{"formula": "amorphous ternary oxide containing gallium and zinc in a mole ratio of 2 to 1", "case": "O atom (bonded to 3 Ga at 1.87 to 2.09 Å), defect-free, quenched sample 6", "xc": "LAK on r2SCAN geometries", "remark": "such values missed their lab check; a learned potential made the glass", "electric quadrupole coupling constant C_Q of the O-17 nucleus [MHz]": 4.95}
{"formula": "amorphous Al3O3N", "case": "one Ne atom, at one cell's bottleneck, in a ring of 6 Al, 3 N and 3 O atoms, centred 1.12 Å from the nearest atom of the undisturbed glass, closest contact Ne to Al 2.12 Å", "xc": "transition-state theory on r2SCAN+rVV10", "remark": "not checked against measurements; a learned potential made the glass; bonds of the glass change; the top is approximate, as no saddle converged; uncertain by an order of magnitude or more; a real film may be far more permeable", "log_10 of the 25 °C dilute-gas permeability through that cell, expressed in mol s⁻¹ m⁻¹ Pa⁻¹": -73.1, "log_10 of the 200 °C dilute-gas permeability through that cell, expressed in mol s⁻¹ m⁻¹ Pa⁻¹": -51.2, "log_10 of the 400 °C dilute-gas permeability through that cell, expressed in mol s⁻¹ m⁻¹ Pa⁻¹": -40.1}
{"formula": "reaction [Ru(OH)4(H2O)2] + C2H8O7P2 ⇌ [Ru(C2H5O7P2)(OH)(H2O)2] + 3 H2O in aqueous solution", "case": "ligand, in any protonation state: 1-hydroxyethane-1,1-diphosphonate", "xc": "PBE0-D3(BJ)/SMD//B3LYP-D4 with 12 explicit outer waters", "remark": "not checked against measurements, and ωB97M-V/SMD's mean absolute error on binding constants is 2.5 log units", "decadic logarithm of Keq at 25 °C": 11.4}
{"formula": "hexagonal HfB2", "sg": "P6/mmm", "case": "La diffusing by the vacancy mechanism, on Hf's site, paired with a vacancy of Hf", "xc": "r²SCAN", "Bader charge on La in the most stable configuration [e]": 1.22, "La magnetic moment in the lowest-energy configuration [μB]": 0, "defect relaxation volume in the ground state [Å^3]": 9.8, "shortest La-B distance in the lowest-energy state [Å]": 2.56, "shortest La-Hf distance in the lowest-energy state [Å]": 3.08}
{"formula": "clean Si(111)-(2×2) adatom–rest-atom surface", "case": "surface Si atom (bonded to 3 Si; 1.1 Å below the adsorbate-free surface's top heavy atom) beside intact adsorbed acetic acid, coverage 0.65 per nm²", "xc": "HSE06 ΔSCF on r2SCAN+rVV10 geometries", "remark": "the real surface's full reconstruction is left out; at best metastable, as a reacted form is lower; a bond of the surface opens", "Si 2p3/2 binding energy (referenced to the vacuum level of the adsorbate-free surface, calibrated to one measured line) [eV]": 103.25, "silicon 2p3/2 core-electron binding energy shift (ΔCEBE) from the same level in the substrate [eV]": -0.85}
{"formula": "wurtzite AlN with Ca on 8.33% of the cation sites and Ti on 8.33% of the cation sites", "case": "(0001) film at +2% biaxial strain, one quasi-random Al40Ca4Ti4N48 cell, uniform polarization reversal through the layered hexagonal structure", "xc": "LDA", "remark": "the same calculation in r2SCAN+rVV10 missed its lab check; real films switch at far lower fields", "homogeneous-switching coercive field from the path's steepest slope, forward [MV/cm]": 20.3, "intrinsic switching field from the maximum slope of the energy path, backward [MV/cm]": 18.9}
{"formula": "gaseous CoCl2(thf)", "case": "name: dichloro(tetrahydrofuran)cobalt", "xc": "binary-encounter-Bethe (BEB) theory on Hartree-Fock orbitals with an ωB97M-V threshold", "remark": "not checked against measurements", "peak total electron-impact ionisation cross-section [Å²]": 19.4, "position of the maximum in the electron ionisation cross-section [eV]": 80}
{"formula": "clean c-TaN(100) with a distorted structure", "case": "Si atom (bonded to 4 F, and to N and Ta of the surface) of intact adsorbed SiF4, coverage 0.65 per nm²", "xc": "RPBE ΔSCF on r2SCAN+rVV10 geometries", "remark": "its lab check passed, but had no case like this; the thin slab distorts; the surface is metastable, as it has a lower form; partly dissociated, with a bond stretched by over 18%; the slab is probably too thin, so it may be 0.4 eV off", "Si 2p3/2 binding energy (referenced to the Fermi level, calibrated to one measured line) [eV]": 102.50}